Computed values

The reaction Hf(NMe2)4 → HfC8H24N4(H)* (in which the surface's O-H bond parts, with what it took from the surface in brackets; Hf(NMe2)4 = tetrakis(dimethylamido)hafnium) at a full inhibitor layer of (3-aminopropyl)triethoxysilane (bound by APTES + H* → SiC7H18NO2* + C2H6O; 1.7 per nm²), less one molecule per cell, on OH-terminated amorphous HfO2 (6.7 OH nm⁻²) (A = 1.19 nm², P = 10 Pa) was studied in transition-state theory on r2SCAN+rVV10 (remark: not checked against measurements; from a constrained structure, not a true saddle; one patch of a glass that a learned potential made; the product can fall back, so it assumes a further step that takes 1 s; the reference layer relaxed to a lower form; with estimated vibrations), where its log10(r_net / s⁻¹) per site at 150 °C, competing reactions neglected equals 3.8, its log10(r_net / s⁻¹) per site at 250 °C, competing reactions neglected equals -0.6 and its log10(r_net / s⁻¹) per site at 350 °C, competing reactions neglected equals -3.8.
The reaction C4H10O3P* → C4H10O2P* + O* at a full inhibitor layer of butylphosphonic acid (bound by BuPO3H2 → PC4H10O3* + ½ H2; 5.4 per nm²) on clean (111) facet of Cu (surface cell area 1.48 nm²) was studied in transition-state theory on optB88-vdW//r2SCAN+rVV10 (remark: r2SCAN+rVV10 missed its lab check on layers' densities and losses; faster ways of decomposing weren't searched; other bonds change too; the product can fall back, so it assumes a further step that takes 1 s; the products may lie far above their lowest places; with estimated vibrations), where its log10(r_net / s⁻¹) per site at 150 °C, competing reactions neglected equals -24.5, its log10(r_net / s⁻¹) per site at 250 °C, competing reactions neglected equals -19.8 and its log10(r_net / s⁻¹) per site at 350 °C, competing reactions neglected equals -16.7.
The reaction Si(OH)(OtBu)3 → Si(OH)(OtBu)2* + OtBu* (Si(OH)(OtBu)3 = tris(tert-butoxy)(hydroxy)silane) at a full inhibitor layer of butanethiol (bound by BuSH → C4H9S* + ½ H2; 6.1 per nm²) on bare W(110) (1.48 nm² cell, gas at 10 Pa) was studied in transition-state theory on r2SCAN+rVV10 (remark: not checked against measurements; a surface atom is drawn up, over an unknown barrier; from a constrained structure, not a true saddle; the final products' energy is unknown; with estimated vibrations), where its log10(r_net / s⁻¹) per site at 150 °C, competing reactions neglected equals -153.9, its log10(r_net / s⁻¹) per site at 250 °C, competing reactions neglected equals -125.3 and its log10(r_net / s⁻¹) per site at 350 °C, competing reactions neglected equals -105.8.
Within transition-state theory on rev-vdW-DF2//r2SCAN+rVV10, the reaction OMe* + MoOCl4 → MoOCl4(OMe)* (bound by one of its O in the place of that OMe) on low-cristobalite SiO2(101) carrying 4.9 surface-bound OCH3 species per nm² (A = 1.63 nm², P = 10 Pa) (remark: this method missed its lab check on sticking probabilities; an unconfirmed saddle; the product can fall back, so it assumes a further step that takes 1 s; with estimated vibrations) is found to have a log10(r_net / s⁻¹) per site at 150 °C, competing reactions neglected of -10.9, a log10(r_net / s⁻¹) per site at 250 °C, competing reactions neglected of -11.3, a log10(r_net / s⁻¹) per site at 350 °C, competing reactions neglected of -11.8 and a log10(r_net / s⁻¹) per site at 450 °C, competing reactions neglected of -12.2.
The reaction N-H* + MoOCl4 → N-MoCl4(OH)* on (111)-oriented TiN terminated by a full monolayer of NH instead of the next plane of nitrogen (A = 0.93 nm², P = 10 Pa) was studied in transition-state theory on optB88-vdW//r2SCAN+rVV10 (remark: r2SCAN+rVV10 missed its lab check on sticking probabilities; crowded by its periodic images; the adsorbed molecule is an ion; the product can fall back, so it assumes a further step that takes 1 s), where its log10(r_net / s⁻¹) per site at 150 °C, competing reactions neglected equals -17.6, its log10(r_net / s⁻¹) per site at 250 °C, competing reactions neglected equals -14.3, its log10(r_net / s⁻¹) per site at 350 °C, competing reactions neglected equals -12.1 and its log10(r_net / s⁻¹) per site at 450 °C, competing reactions neglected equals -10.5.
The reaction C2H3O2* → C2H3O* + O* at a full inhibitor layer of acetic acid (bound by AcOH → C2H3O2* + ½ H2; 7.6 per nm²) on clean (0001) facet of Ru (surface cell area 1.57 nm²) was studied in transition-state theory on rev-vdW-DF2//r2SCAN+rVV10 (remark: r2SCAN+rVV10 missed its lab check on layers' densities and losses; faster ways of decomposing weren't searched; other bonds change too; the product can fall back, so it assumes a further step that takes 1 s; the products may lie far above their lowest places; with estimated vibrations), where its log10(r_net / s⁻¹) per site at 150 °C, competing reactions neglected equals -22.9, its log10(r_net / s⁻¹) per site at 250 °C, competing reactions neglected equals -18.6, its log10(r_net / s⁻¹) per site at 350 °C, competing reactions neglected equals -15.6 and its log10(r_net / s⁻¹) per site at 450 °C, competing reactions neglected equals -13.5.